LiLa2AuO2Te2 (P-4m2, no. 115), biaxial ε∥ = +0.75%, (001) plane by r²SCAN+D3(BJ) => static dielectric constant 20
Cs2KRbAu2P2 (Pm, no. 6) by DFT (PBEsol) (remark: doubtful) => static dielectric constant 14